Simulation summary

Formula & Symmetry & Method & Result \\
\hline
Li3Ca2SbO6 & C2/m & AFQMC on cohesion (with the RPA's size correction) & E$_{coh}$ (AFQMC) 4.738 eV atom⁻¹; ratio of the correlation contribution to the total cohesive energy 39 % \\
hexagonal tantalum heminitride & P-31m, no. 162 & r²SCAN, at 300 K with vibrations & r2SCAN volume at room temperature including vibrational effects 13.37 Å³ per atom \\